Computed values

Within PBEsol, a free-standing 2D crystal of Zr2HfSeS5 is found to have an EA of 5.3 eV.